aluminum–ligand bond scission Al(N(CH<sub>3</sub>)<sub>2</sub>)F<sub>2</sub>* → AlF<sub>2</sub>* + N(CH<sub>3</sub>)<sub>2</sub>* on Al/Ru-terminated RuAl(110) was studied in rev-vdW-DF2 (remark: this method missed its lab check), where its activation barrier from the adsorbed reactant equals 0.58 eV and its energy of the transition state relative to the gas-phase reactant equals -1.75 eV.
Within optB88-vdW//rev-vdW-DF2, the reaction Ti(CH3CH(CH3)O)4* → Ti(CH3CH(CH3)O)3(CH3C(CH3)O)* + H* on Si-terminated C54-TiSi2(111) precovered with 7.7 Cl per nm² (periodic surface cell of 1.82 square nanometres) (remark: the same calculation in rev-vdW-DF2 missed its lab check on clean surfaces' barriers; the surface itself rearranges; an adsorbed state may be short-lived; the layer rearranges into a higher form than its reference, and a lower one may exist; may include a further rebuilding of the surface) is found to have an activation barrier from the adsorbed reactant of 1.38 eV.